Computed values

Calculations on a Si vacancy near the interface of SiO2 on 4H-SiC(11-20) (3.8 Å into the 4H-SiC from interface 1, at a site bonded to 4 C) with hybrid DFT (HSE06) (remark: one site in one model; this method missed its lab check) yield an isotropic C-13 hyperfine coupling of the atom with the most spin (charge state -2) of 64.7 MHz.